DFT results

molybdenum monocarbide (10-11)/silver orthosilicate (101) | r²SCAN+rVV10 | shortest nearest-neighbor distance across the interface 2.01 angstrom | interface dipole Δ -1.25 eV
molybdenum diselenide/titanium nitride bromide van der Waals heterostructure | HSE06 with r²SCAN's spin-orbit shift (remark: unreliable, as it has next to no gap) | calculated energy gap of TiNBr 1.60 eV | calculated energy gap of MoSe2 1.79 eV
aluminum (100) contact on barium hydride chloride (001) | r²SCAN+rVV10 with HSE06 band edges (remark: this method failed a lab check: a barrier's change between two metals on one substrate) | electron barrier height 2.04 eV | hole barrier height 2.39 eV
barium hexafluorotitanate (11-20) on a beryllium oxide (11-20) substrate | r²SCAN+rVV10 with HSE06 band edges | valence band offset E_v(BaTiF6) − E_v(BeO) -2.90 eV | conduction band offset E_c(BaTiF6) − E_c(BeO) -5.85 eV
a-SiO2–AuPt interface | r²SCAN (remark: a learned potential made the glass) | effective metal work function 5.04 eV | work function Φ of the detached electrode 5.28 eV | rigid work of separation 0.229 J/m²
YZn (100)/Pd3B (001), coincidence cell 2 | r²SCAN+rVV10 | W_sep 3.41 J/m² | shortest nearest-neighbor distance across the interface 2.51 angstrom | work function of YZn minus that of Pd3B -1.80 eV
lithium phosphate (100)/CaMg2Bi2 (10-11) | r²SCAN+rVV10 | W_sep 0.585 J/m² | shortest nearest-neighbor distance across the interface 2.03 angstrom | interface dipole Δ -1.22 eV
Fm-3m Ag(100) on C2/c MgGeO3(110) | r²SCAN+rVV10 | shortest nearest-neighbor distance across the interface 2.26 angstrom | interface dipole Δ 0.250 eV
palladium on top of gallium antimonide (110) | r²SCAN | interfacial energy γ -2.21 J/m²
ferric oxide (0001)/rhombohedral alumina (0001) | r²SCAN+rVV10 | W_sep 3.76 J/m² | shortest nearest-neighbor distance across the interface 1.99 angstrom | interface dipole Δ -1.83 eV
lead sulfide (110)/cesium hexachloroplumbate(IV) (110) | r²SCAN+rVV10 | W_sep 0.602 J/m² | shortest nearest-neighbor distance across the interface 2.81 angstrom | interface dipole Δ -1.34 eV
AlGaN2 (010) [wurtzite (10-10)] on a lead selenide (100) substrate | r²SCAN+rVV10 with HSE06 band edges | valence band offset E_v(AlGaN2) − E_v(PbSe) -1.72 eV | conduction band offset E_c(AlGaN2) − E_c(PbSe) 2.36 eV